First-principles data

CdZn₃S₄ in P4̄3m
functional: DFT (r2SCAN)
density: 4.34 g/cm³
energy above competing phases: 18 meV/atom
cohesive energy: 3.07 eV/atom

Ti₂VO₅ in C2/c
functional: r²SCAN+U+rVV10
density: 4.43 g/cm³
energy above competing phases: 13 meV/atom

Mg₆TiO₈ in Fm3̄m
functional: DFT (r2SCAN)
density: 3.59 g/cm³
energy above competing phases: 32 meV/atom
cohesive energy: 5.55 eV/atom

BaSr(O₂)₂ in C2/m
functional: DFT (r2SCAN)
density: 5.13 g/cm³
energy above competing phases: 32 meV/atom
cohesive energy: 4.57 eV/atom

Cu₂GeTe₂Se in Cc
functional: DFT (r2SCAN)
density: 5.90 g/cm³
energy above competing phases: 38 meV/atom
cohesive energy: 3.27 eV/atom

BaCu₂Zn₃ in Cmcm
functional: r²SCAN+rVV10
density: 7.02 g/cm³
energy above competing phases: -16 meV/atom
cohesive energy: 2.78 eV/atom
states at Fermi level: 0.47 per eV per atom

Na2MnSnO4 in P2/m
functional: r²SCAN+U
density: 4.96 g/cm³
energy above competing phases: 17 meV/atom

Zr₄BN in P2/m
functional: DFT (r2SCAN)
density: 6.14 g/cm³
energy above competing phases: 88 meV/atom
cohesive energy: 6.49 eV/atom
states at Fermi level: 0.55 per eV per atom